When germanium incorporated on the phosphorus sublattice ($\mathrm{Ge_{P}}$) in monoclinic CsVP$_{2}$S$_{7}$ [No. 5] (1 out of 6) is calculated with DFT (r2SCAN), the ΔE$_{sub}$ is 0.33 eV. We ran vdW-DF3-opt2 on germanium incorporated on the phosphorus sublattice ($\mathrm{Ge_{P}}$) (site 4 of 5) in monoclinic B$_{6}$P$_{5}$Sb [No. 8] (1 out of 10) and found that its calculated largest energy gap near the Fermi level is 0.422 eV and its calculated HOMO-LUMO energy gap ΔE$_{HL}$ is 0.000 eV. We ran hybrid DFT (HSE06) on Hf substituting for Sn in stannite Cu2CdSnSe4 [I-42m] (1 in 4) (remark: doubtful: it includes the strain energy of another functional's geometry) and found that its ΔE$_{sub}$ is -2.21 eV. When orthorhombic Sc$_{3}$Mn$_{2}$PdGe$_{3}$ [No. 38] is calculated with DFT (r2SCAN) (remark: not the ground state; doubtful), the enthalpy of formation is -0.81 eV atom⁻¹. When the (100) surface of Ca2CuF8 [C2/m] (13.3 Å film) is calculated with DFT (r2SCAN), the calculated electronic band gap is 0.00 eV. When neutral interstitial lithium ($\mathrm{Li_{i}}$) in cubic Ba$_{2}$ZrSnO$_{6}$ [No. 225] (pure-element reservoirs, 40-atom supercell) is calculated with N12, the ΔE$_{f}$ is 2.87 eV. When monoclinic InAl$_{3}$P$_{4}$ [No. 8] is calculated with HISS, the calculated largest energy gap near the Fermi level is 2.723 eV and the calculated HOMO-LUMO energy gap ΔE$_{HL}$ is 2.723 eV. We ran DFT (PBEsol) on the monoclinic BaIn$_{4}$Sb$_{2}$ (0 1 0) surface [No. 12] (t$_{film}$ = 5.1 Å) and found that its average DOS within approximately ±0.2 eV of the Fermi level is 0.503 states/eV per atom. We ran r²SCAN+SOC on a neutral missing bismuth atom ($\mathrm{v_{Bi}}$) in rhombohedral Mg$_{2}$RhBiO$_{6}$ [No. 146] (pure-element reservoirs, 40-atom supercell) (remark: doubtful: it includes the strain energy of another functional's geometry) and found that its ΔE$_{f}$ is 5.79 eV. We ran DFT (r2SCAN) on neutral interstitial hydrogen ($\mathrm{H_{i}}$) in hexagonal Na$_{3}$Ca$_{3}$AlSb$_{4}$ [No. 186] (44-atom simulation cell) (remark: doubtful) and found that its total spin moment m$_{s}$ of the cell is 0.499 μ_B and its maximum spin magnetic moment on a single atom is 0.024 μ_B. We ran DFT (r2SCAN) on phosphorus incorporated on the oxygen sublattice ($\mathrm{P_{O}}$) (6-fold site) in hexagonal Y$_{2}$O$_{3}$ [No. 164] (1 out of 18) and found that its length of lattice vector a is 3.696 Å, its unit cell dimension c is 5.961 Å, its mean distance between the dopant and its 6 nearest neighbours is 2.752 Å and its ΔV/V (per-atom volumes) is 4.221 %. When mercury incorporated on the gallium sublattice ($\mathrm{Hg_{Ga}}$) in a sheet of InGaSTe (1 out of 9) is calculated with DFT (PBEsol) (remark: doubtful), the vacuum work function is 5.36 eV. When the tetragonal BaGa$_{4}$ (1 0 0) surface [No. 139] (t$_{film}$ = 11.3 Å) is calculated with DFT (r2SCAN), the E$_{surf}$ is 0.76 J/m^2. We ran DFT (r2SCAN) on a neutral missing bromine atom ($\mathrm{v_{Br}}$) in monoclinic H$_{4}$MnO$_{2}$Br$_{2}$ [No. 12] (pure-element reservoirs, 36-atom supercell) (remark: not the ground state; doubtful: it includes the strain energy of another functional's geometry) and found that its ΔE$_{f}$ is 4.24 eV. When the orthorhombic NiHfAs$_{2}$ (0 0 1) surface [No. 62] (t$_{film}$ = 19.4 Å) is calculated with DFT (LDA), the average DOS within approximately ±0.2 eV of the Fermi level is 0.566 states/eV per atom. We ran r²SCAN+D3(BJ) on SrHOI [Pnma] and found that its calculated minimum vertical band gap is 4.660 eV. We ran HSE06+D3 on a freestanding sheet of 12H polytype of CdI$_{2}$ [No. 164] (2-layer stack) and found that its energy of cleavage is 0.14 J/m^2. We ran r²SCAN+D3(BJ) on a freestanding sheet of monoclinic MoVS$_{4}$ [No. 12] (2-layer stack) and found that its calculated electronic band gap is 0.00 eV. When monoclinic Ta$_{4}$Te$_{7}$S [No. 6] is calculated with rev-vdW-DF2, the mass per unit volume is 8.855 g/cm³, the mean NN distance is 2.705 Å, the length of lattice vector a is 6.297 Å, the unit-cell parameter b is 3.637 Å, the unit cell dimension c is 13.67 Å and the β angle of the conventional unit cell is 99.03 °. We ran DFT (r2SCAN) on rhombohedral MgLa$_{2}$SiO$_{6}$ [No. 148] and found that its calculated largest energy gap near the Fermi level is 4.450 eV and its calculated HOMO-LUMO energy gap ΔE$_{HL}$ is 4.450 eV. When gold incorporated on the niobium sublattice ($\mathrm{Au_{Nb}}$) in MAX-phase Nb$_{2}$GaC (doped with 6.25% gold) is calculated with vdW-DF3-opt1, the average DOS within approximately ±0.4 eV of the Fermi level is 0.423 states/eV per atom. When a film, in (010) orientation, of Ag$_{2}$Cu$_{2}$TeO$_{6}$ (slab thickness of about 9 Å, indexed in the ordered cell, Cu atoms nearest the surface replaced with Cr) is calculated with DFT (PBEsol), the average DOS within approximately ±0.2 eV of the Fermi level is 0.334 states/eV per atom, the spin polarisation near the Fermi level is -67.60 % and the maximum spin magnetic moment on a single atom is 2.179 μ_B. We ran DFT (r2SCAN) on orthorhombic Hf$_{2}$V$_{3}$W$_{4}$ [No. 71] and found that its average DOS within approximately ±0.4 eV of the Fermi level is 0.968 states/eV per atom and its mixing energy relative to Hf$_{5}$W$_{4}$ and V$_{5}$W$_{4}$ in the I4/mmm structure is 38.02 meV atom⁻¹. When tetragonal WPd$_{4}$ [No. 87] is calculated with DFT (PBEsol) (remark: without LO-TO splitting), the top zone-centre optical mode is 226 cm⁻¹. When neutral antisite platinum on the tantalum sublattice ($\mathrm{Pt_{Ta}}$) (8-fold site) in tetragonal Ta$_{8}$Pt [No. 139] (27-atom simulation cell) is calculated with DFT (r2SCAN), the mean radial shift ⟨Δr⟩ of the defect's first neighbours (negative if inward) is 0.018 Å and the displacement d$_{max}$ of the most displaced host atom is 0.100 Å. When a neutral Ni vacancy (next to 7 Si and 1 V) in V2CoNi2Si4 [P3m1] (36-atom cell) is calculated with DFT (r2SCAN), the average DOS within approximately ±0.4 eV of the Fermi level is 0.547 states/eV per atom. We ran r²SCAN+D3(BJ)-ATM on rhombohedral MgBiO$_{3}$ [No. 148] and found that its average electron effective mass is 0.68 m0. When La6SbBiAs4 [C2] is calculated with PET-OMAD-S (machine-learned potential), the enthalpy of formation is -1.23 eV atom⁻¹. We ran DFT (PBEsol) on a neutral S vacancy in a sheet of Hf2SnS6 (36-atom cell) and found that its ionization potential is 6.26 eV. We ran DFT (PBEsol) on Cd4HgSe2Te3 [R3m] and found that its calculated electronic band gap is 0.00 eV. When tetragonal TaCoAl$_{5}$ [No. 123] is calculated with vdW-DF-cx, the average DOS within approximately ±0.4 eV of the Fermi level is 0.478 states/eV per atom. We ran DFT (PBEsol) on Al4Si2SeS [I-4] and found that its enthalpy of formation is -0.30 eV atom⁻¹.